Relaxed structures from a DFT study of As on Ga's site at the Ga core of the 30° Shockley partial in GaP (F-43m)

They can include metastable forms and reference structures, such as a clean host or a free molecule. Learned potentials proposed many of the starting structures, and made any amorphous part.

The defect in the perfect supercell (AsGa287P288, charge +1, net moment 1 μB), relaxed in r2SCAN:
576
Lattice="20.0321 -18.8864 0 20.0321 18.8864 0 0 0 15.4207" pbc="T T T"
P 20.033 -16.524 0
Ga 22.26 -15.738 0
P 15.581 -13.377 0
P 22.258 -13.377 0
Ga 17.807 -12.59 0
Ga 24.483 -12.592 0.001
P 11.129 -10.23 0
P 17.806 -10.23 0
P 24.482 -10.23 0
Ga 13.355 -9.443 0
Ga 20.031 -9.443 0
Ga 26.705 -9.447 0.004
P 13.355 -7.083 0
P 20.031 -7.082 0
P 26.701 -7.084 0
Ga 8.905 -6.296 0
Ga 15.58 -6.296 0
Ga 22.254 -6.294 0
Ga 28.912 -6.279 0.036
P 8.904 -3.935 0
P 15.58 -3.935 0
P 22.255 -3.934 0
P 28.924 -3.927 0.002
P 35.622 -3.927 0.007
Ga 4.456 -3.147 0
Ga 11.13 -3.149 0
Ga 17.805 -3.148 0
Ga 24.477 -3.144 0.001
Ga 31.139 -3.134 0.036
P 4.453 -0.787 0
P 11.129 -0.788 0
P 17.806 -0.787 0
P 24.481 -0.785 0
P 31.162 -0.78 -0.001
P 37.842 -0.783 0.001
Ga 0.006 0.004 0
Ga 6.679 -0.002 0
Ga 13.354 -0.004 0
Ga 20.03 0 0
Ga 26.704 0.005 0.001
Ga 33.39 0.005 0.004
P 6.677 2.36 0
P 13.355 2.358 0
P 20.032 2.361 0
P 26.708 2.363 0
P 33.388 2.363 0
Ga 8.903 3.142 0
Ga 15.581 3.142 0
Ga 22.257 3.148 0
Ga 28.933 3.15 0
Ga 35.615 3.15 0.001
P 8.901 5.505 0.001
P 15.582 5.505 0.001
P 22.258 5.509 0
P 28.935 5.509 0
Ga 11.127 6.279 0.002
Ga 17.809 6.291 0
Ga 24.484 6.296 0
Ga 31.161 6.297 0
P 11.125 8.648 0.007
P 17.811 8.654 0.001
P 24.485 8.656 0
Ga 20.039 9.442 0
Ga 26.711 9.443 0
P 20.037 11.803 0.001
P 26.711 11.804 0
Ga 15.625 12.608 -0.001
Ga 22.265 12.592 0
P 22.261 14.952 0
Ga 17.823 15.747 0.002
P 13.396 11.778 0.069
Ga 18.922 -15.736 1.928
P 18.919 -13.377 1.928
P 25.595 -13.379 1.928
Ga 14.468 -12.589 1.928
Ga 21.145 -12.591 1.928
P 14.468 -10.23 1.927
P 21.144 -10.23 1.927
P 27.819 -10.233 1.929
Ga 10.017 -9.443 1.927
Ga 16.693 -9.443 1.927
Ga 23.368 -9.444 1.929
P 10.017 -7.083 1.927
P 16.693 -7.082 1.927
P 23.367 -7.083 1.928
P 30.042 -7.087 1.936
Ga 12.242 -6.296 1.927
Ga 18.917 -6.295 1.928
Ga 25.587 -6.293 1.933
P 5.566 -3.935 1.928
P 12.242 -3.935 1.927
P 18.918 -3.934 1.927
P 25.591 -3.933 1.928
P 32.277 -3.927 1.937
Ga 7.792 -3.149 1.928
Ga 14.467 -3.149 1.927
Ga 21.142 -3.147 1.928
Ga 27.81 -3.139 1.937
Ga 34.506 -3.138 1.936
P 1.115 -0.786 1.928
P 7.791 -0.788 1.928
P 14.467 -0.788 1.928
P 21.143 -0.786 1.928
P 27.82 -0.782 1.928
P 34.502 -0.782 1.929
Ga 3.342 0.001 1.928
Ga 10.017 -0.003 1.928
Ga 16.692 -0.002 1.928
Ga 23.367 0.002 1.928
Ga 30.044 0.006 1.932
Ga 36.731 0.005 1.929
P 3.339 2.361 1.928
P 10.016 2.359 1.928
P 16.694 2.36 1.928
P 23.37 2.362 1.928
P 30.048 2.363 1.927
P 36.727 2.363 1.928
Ga 5.565 3.146 1.928
Ga 12.242 3.141 1.928
Ga 18.919 3.146 1.928
Ga 25.595 3.15 1.928
Ga 32.274 3.151 1.928
P 12.242 5.505 1.93
P 18.92 5.508 1.928
P 25.596 5.509 1.927
P 32.274 5.509 1.927
Ga 7.788 6.29 1.929
Ga 14.468 6.286 1.929
Ga 21.146 6.295 1.928
Ga 27.822 6.296 1.927
P 14.471 8.654 1.932
P 21.147 8.656 1.928
P 27.823 8.656 1.927
Ga 10.009 9.435 1.936
Ga 16.7 9.44 1.927
Ga 23.374 9.443 1.928
P 16.699 11.802 1.933
P 23.373 11.804 1.928
Ga 18.93 12.594 1.929
Ga 25.6 12.591 1.928
P 18.924 14.953 1.93
Ga 21.152 15.741 1.928
Ga 32.251 -6.278 1.962
P 20.033 -16.524 3.855
Ga 22.259 -15.738 3.855
P 15.581 -13.376 3.855
P 22.258 -13.378 3.855
Ga 17.807 -12.589 3.855
Ga 24.482 -12.592 3.856
P 11.129 -10.23 3.855
P 17.806 -10.23 3.855
P 24.481 -10.231 3.855
Ga 13.355 -9.443 3.855
Ga 20.031 -9.443 3.855
Ga 26.704 -9.445 3.857
P 13.355 -7.083 3.855
P 20.03 -7.082 3.855
P 26.705 -7.083 3.856
Ga 8.905 -6.296 3.855
Ga 15.58 -6.296 3.855
Ga 22.253 -6.294 3.856
Ga 28.924 -6.291 3.864
P 8.904 -3.936 3.855
P 15.58 -3.935 3.855
P 22.255 -3.934 3.855
P 28.932 -3.932 3.857
P 35.616 -3.932 3.858
Ga 4.455 -3.148 3.855
Ga 11.13 -3.15 3.855
Ga 17.805 -3.148 3.855
Ga 24.477 -3.144 3.857
Ga 31.153 -3.138 3.865
P 4.453 -0.787 3.855
P 11.129 -0.788 3.855
P 17.806 -0.787 3.855
P 24.482 -0.785 3.855
P 31.161 -0.782 3.856
P 37.841 -0.784 3.856
Ga 0.004 0.003 3.855
Ga 6.679 -0.002 3.855
Ga 13.354 -0.003 3.855
Ga 20.03 0 3.855
Ga 26.705 0.005 3.857
Ga 33.388 0.006 3.857
P 6.677 2.36 3.855
P 13.355 2.359 3.856
P 20.032 2.361 3.855
P 26.708 2.363 3.855
P 33.388 2.364 3.855
Ga 8.903 3.144 3.855
Ga 15.58 3.144 3.855
Ga 22.257 3.148 3.855
Ga 28.933 3.151 3.855
Ga 35.614 3.151 3.856
P 8.902 5.506 3.856
P 15.581 5.508 3.856
P 22.258 5.509 3.855
P 28.935 5.51 3.855
Ga 11.127 6.289 3.856
Ga 17.808 6.293 3.855
Ga 24.484 6.296 3.855
Ga 31.161 6.297 3.855
P 11.128 8.653 3.857
P 17.808 8.656 3.856
P 24.485 8.656 3.855
Ga 13.351 9.439 3.858
Ga 20.035 9.443 3.855
Ga 26.711 9.443 3.855
P 13.359 11.802 3.859
P 20.035 11.804 3.857
P 26.711 11.804 3.855
Ga 15.584 12.596 3.858
Ga 22.263 12.592 3.855
P 22.26 14.952 3.856
Ga 17.812 15.744 3.856
Ga 18.921 -15.737 5.783
P 18.919 -13.377 5.783
P 25.595 -13.379 5.783
Ga 14.468 -12.589 5.783
Ga 21.145 -12.591 5.783
P 14.468 -10.229 5.783
P 21.144 -10.23 5.783
P 27.82 -10.232 5.783
Ga 10.017 -9.443 5.783
Ga 16.693 -9.442 5.783
Ga 23.367 -9.443 5.783
P 10.017 -7.083 5.783
P 16.693 -7.082 5.783
P 23.367 -7.082 5.783
P 30.047 -7.084 5.783
Ga 12.243 -6.296 5.783
Ga 18.917 -6.295 5.783
Ga 25.589 -6.293 5.783
Ga 32.268 -6.291 5.782
P 5.566 -3.935 5.783
P 12.242 -3.935 5.783
P 18.918 -3.935 5.783
P 25.593 -3.933 5.783
P 32.275 -3.932 5.783
Ga 7.792 -3.149 5.783
Ga 14.467 -3.149 5.783
Ga 21.141 -3.147 5.783
Ga 27.814 -3.142 5.782
Ga 34.501 -3.141 5.783
P 1.115 -0.786 5.783
P 7.791 -0.788 5.783
P 14.467 -0.788 5.783
P 21.143 -0.786 5.783
P 27.821 -0.784 5.783
P 34.502 -0.784 5.783
Ga 3.341 0 5.783
Ga 10.017 -0.003 5.783
Ga 16.692 -0.002 5.783
Ga 23.367 0.002 5.783
Ga 30.044 0.007 5.783
Ga 36.729 0.005 5.783
P 3.339 2.361 5.783
P 10.016 2.359 5.783
P 16.694 2.36 5.783
P 23.37 2.362 5.783
P 30.048 2.364 5.783
P 36.727 2.363 5.783
Ga 5.565 3.146 5.783
Ga 12.241 3.143 5.783
Ga 18.919 3.147 5.783
Ga 25.595 3.15 5.783
Ga 32.274 3.152 5.783
P 12.242 5.506 5.783
P 18.919 5.509 5.783
P 25.596 5.51 5.783
P 32.274 5.51 5.783
Ga 7.788 6.292 5.783
Ga 14.467 6.292 5.783
Ga 21.146 6.295 5.783
Ga 27.822 6.296 5.783
P 14.468 8.655 5.783
P 21.146 8.656 5.783
P 27.823 8.656 5.783
Ga 10.01 9.44 5.783
Ga 16.695 9.443 5.783
Ga 23.373 9.443 5.783
P 16.695 11.804 5.783
P 23.373 11.804 5.783
Ga 18.923 12.594 5.783
Ga 25.6 12.591 5.783
P 18.922 14.953 5.783
Ga 21.15 15.741 5.783
P 20.033 -16.524 7.71
Ga 22.259 -15.738 7.71
P 15.581 -13.376 7.71
P 22.258 -13.378 7.71
Ga 17.807 -12.589 7.71
Ga 24.482 -12.592 7.71
P 11.129 -10.23 7.71
P 17.806 -10.23 7.71
P 24.481 -10.231 7.71
Ga 13.355 -9.443 7.71
Ga 20.031 -9.443 7.71
Ga 26.704 -9.445 7.708
P 13.355 -7.083 7.71
P 20.03 -7.082 7.71
P 26.705 -7.083 7.709
Ga 8.905 -6.296 7.71
Ga 15.58 -6.296 7.71
Ga 22.253 -6.294 7.71
Ga 28.924 -6.291 7.701
P 8.904 -3.935 7.71
P 15.58 -3.935 7.71
P 22.255 -3.934 7.71
P 28.932 -3.932 7.708
P 35.616 -3.932 7.708
Ga 4.455 -3.148 7.71
Ga 11.13 -3.15 7.71
Ga 17.805 -3.148 7.71
Ga 24.477 -3.144 7.709
Ga 31.153 -3.138 7.701
P 4.453 -0.787 7.71
P 11.129 -0.788 7.71
P 17.806 -0.787 7.71
P 24.482 -0.785 7.71
P 31.161 -0.782 7.709
P 37.841 -0.785 7.71
Ga 0.004 0.003 7.71
Ga 6.679 -0.002 7.71
Ga 13.355 -0.003 7.71
Ga 20.03 0 7.71
Ga 26.705 0.005 7.709
Ga 33.387 0.006 7.708
P 6.677 2.36 7.71
P 13.355 2.359 7.71
P 20.032 2.361 7.71
P 26.708 2.363 7.71
P 33.388 2.364 7.71
Ga 8.903 3.143 7.71
Ga 15.58 3.144 7.71
Ga 22.257 3.148 7.71
Ga 28.933 3.151 7.71
Ga 35.614 3.151 7.71
P 8.902 5.506 7.71
P 15.582 5.507 7.709
P 22.258 5.509 7.71
P 28.935 5.51 7.71
Ga 11.127 6.289 7.709
Ga 17.808 6.293 7.71
Ga 24.484 6.296 7.71
Ga 31.161 6.297 7.71
P 11.128 8.653 7.708
P 17.808 8.656 7.71
P 24.485 8.656 7.71
Ga 13.351 9.439 7.708
Ga 20.036 9.443 7.71
Ga 26.711 9.443 7.71
P 13.358 11.802 7.706
P 20.035 11.804 7.709
P 26.711 11.804 7.71
Ga 15.584 12.596 7.708
Ga 22.263 12.592 7.71
P 22.26 14.952 7.71
Ga 17.812 15.743 7.709
Ga 18.922 -15.736 9.637
P 18.919 -13.377 9.638
P 25.595 -13.379 9.637
Ga 14.468 -12.589 9.638
Ga 21.145 -12.591 9.638
P 14.468 -10.23 9.638
P 21.144 -10.23 9.638
P 27.819 -10.233 9.636
Ga 10.017 -9.443 9.638
Ga 16.693 -9.443 9.638
Ga 23.368 -9.444 9.637
P 10.017 -7.083 9.638
P 16.693 -7.082 9.638
P 23.367 -7.083 9.638
P 30.042 -7.087 9.629
Ga 12.243 -6.296 9.638
Ga 18.917 -6.295 9.638
Ga 25.587 -6.293 9.632
Ga 32.251 -6.278 9.604
P 5.566 -3.935 9.638
P 12.242 -3.935 9.638
P 18.918 -3.934 9.638
P 25.591 -3.933 9.637
P 32.277 -3.927 9.629
Ga 7.792 -3.149 9.638
Ga 14.467 -3.149 9.638
Ga 21.142 -3.146 9.637
Ga 27.81 -3.139 9.628
Ga 34.506 -3.138 9.629
P 1.115 -0.786 9.637
P 7.791 -0.788 9.638
P 14.467 -0.788 9.638
P 21.143 -0.786 9.638
P 27.82 -0.782 9.637
P 34.502 -0.782 9.636
Ga 3.342 0.001 9.638
Ga 10.017 -0.003 9.638
Ga 16.693 -0.002 9.638
Ga 23.367 0.002 9.637
Ga 30.044 0.006 9.633
Ga 36.731 0.005 9.636
P 3.339 2.361 9.638
P 10.016 2.359 9.637
P 16.694 2.36 9.637
P 23.37 2.362 9.638
P 30.048 2.364 9.638
P 36.727 2.363 9.637
Ga 5.565 3.146 9.637
Ga 12.242 3.141 9.637
Ga 18.919 3.146 9.638
Ga 25.595 3.15 9.637
Ga 32.274 3.151 9.637
P 12.242 5.505 9.636
P 18.92 5.508 9.637
P 25.596 5.509 9.638
P 32.274 5.509 9.638
Ga 7.788 6.29 9.636
Ga 14.468 6.286 9.637
Ga 21.146 6.295 9.638
Ga 27.822 6.296 9.638
P 14.471 8.654 9.633
P 21.147 8.656 9.637
P 27.823 8.656 9.638
Ga 10.009 9.435 9.63
Ga 16.7 9.439 9.638
Ga 23.374 9.443 9.638
P 16.699 11.802 9.632
P 23.373 11.804 9.637
Ga 18.93 12.594 9.636
Ga 25.6 12.591 9.638
P 18.924 14.953 9.636
Ga 21.152 15.741 9.637
Ga 28.912 -6.279 11.529
Ga 31.138 -3.134 11.529
P 13.396 11.778 11.497
P 20.034 -16.524 11.565
Ga 22.26 -15.738 11.565
P 15.581 -13.377 11.566
P 22.258 -13.377 11.565
Ga 17.807 -12.59 11.565
Ga 24.483 -12.592 11.565
P 11.129 -10.23 11.566
P 17.806 -10.23 11.566
P 24.482 -10.23 11.565
Ga 13.355 -9.443 11.565
Ga 20.031 -9.443 11.566
Ga 26.705 -9.447 11.561
P 13.355 -7.083 11.566
P 20.031 -7.082 11.566
P 26.701 -7.084 11.565
Ga 8.905 -6.296 11.565
Ga 15.58 -6.296 11.566
Ga 22.254 -6.294 11.565
P 8.904 -3.935 11.565
P 15.58 -3.935 11.566
P 22.255 -3.934 11.565
P 28.924 -3.927 11.563
P 35.622 -3.927 11.558
Ga 4.456 -3.147 11.565
Ga 11.13 -3.15 11.565
Ga 17.805 -3.148 11.566
Ga 24.477 -3.144 11.564
P 4.453 -0.787 11.565
P 11.129 -0.788 11.565
P 17.805 -0.787 11.565
P 24.481 -0.785 11.565
P 31.162 -0.781 11.566
P 37.842 -0.783 11.565
Ga 0.006 0.004 11.565
Ga 6.679 -0.002 11.565
Ga 13.355 -0.004 11.565
Ga 20.03 0 11.565
Ga 26.704 0.005 11.564
Ga 33.39 0.005 11.561
P 6.677 2.36 11.565
P 13.355 2.358 11.565
P 20.032 2.361 11.565
P 26.708 2.363 11.565
P 33.387 2.363 11.565
Ga 8.903 3.142 11.565
Ga 15.581 3.142 11.565
Ga 22.257 3.148 11.565
Ga 28.933 3.15 11.565
Ga 35.615 3.15 11.565
P 8.901 5.505 11.565
P 15.582 5.505 11.564
P 22.258 5.509 11.565
P 28.935 5.509 11.566
Ga 11.127 6.279 11.564
Ga 17.809 6.291 11.565
Ga 24.484 6.296 11.565
Ga 31.161 6.297 11.565
P 11.125 8.648 11.559
P 17.811 8.654 11.564
P 24.485 8.656 11.565
Ga 13.354 9.399 11.567
Ga 20.039 9.442 11.565
Ga 26.711 9.443 11.565
P 20.037 11.804 11.564
P 26.711 11.804 11.565
Ga 15.625 12.608 11.566
Ga 22.265 12.592 11.565
P 22.261 14.952 11.565
Ga 17.823 15.747 11.563
Ga 18.922 -15.736 13.493
P 18.92 -13.377 13.493
P 25.595 -13.379 13.493
Ga 14.468 -12.59 13.493
Ga 21.145 -12.59 13.493
P 14.468 -10.23 13.493
P 21.144 -10.23 13.493
P 27.815 -10.233 13.493
Ga 10.017 -9.443 13.493
Ga 16.693 -9.443 13.493
Ga 23.368 -9.443 13.493
P 10.017 -7.083 13.493
P 16.693 -7.082 13.493
P 23.369 -7.082 13.493
P 29.966 -7.109 13.493
Ga 12.242 -6.296 13.493
Ga 18.917 -6.295 13.493
Ga 25.589 -6.291 13.493
As 32.273 -6.296 13.493
P 5.566 -3.935 13.493
P 12.242 -3.935 13.493
P 18.918 -3.934 13.493
P 25.591 -3.932 13.493
P 32.275 -3.856 13.493
Ga 7.792 -3.149 13.493
Ga 14.467 -3.149 13.493
Ga 21.142 -3.146 13.493
Ga 27.809 -3.138 13.493
Ga 34.545 -3.134 13.493
P 1.115 -0.785 13.493
P 7.791 -0.788 13.493
P 14.467 -0.788 13.493
P 21.143 -0.786 13.493
P 27.819 -0.782 13.493
P 34.501 -0.78 13.493
Ga 3.342 0.001 13.493
Ga 10.017 -0.004 13.493
Ga 16.693 -0.002 13.493
Ga 23.367 0.002 13.493
Ga 30.042 0.005 13.493
Ga 36.734 0.006 13.493
P 3.339 2.361 13.493
P 10.016 2.358 13.493
P 16.694 2.36 13.493
P 23.37 2.362 13.493
P 30.048 2.362 13.493
P 36.727 2.363 13.493
Ga 5.565 3.145 13.493
Ga 12.242 3.14 13.493
Ga 18.919 3.145 13.493
Ga 25.594 3.15 13.493
Ga 32.274 3.15 13.493
P 12.242 5.504 13.493
P 18.92 5.507 13.493
P 25.596 5.509 13.493
P 32.274 5.509 13.493
Ga 7.788 6.286 13.493
Ga 14.47 6.279 13.493
Ga 21.147 6.294 13.493
Ga 27.822 6.297 13.493
P 14.476 8.648 13.493
P 21.148 8.656 13.493
P 27.823 8.656 13.493
Ga 10.016 9.399 13.493
Ga 16.706 9.436 13.493
Ga 23.375 9.443 13.493
P 16.706 11.8 13.493
P 23.373 11.804 13.493
Ga 18.937 12.595 13.493
Ga 25.6 12.591 13.493
P 18.925 14.954 13.493
Ga 21.154 15.742 13.493
Ga 13.354 9.399 15.419
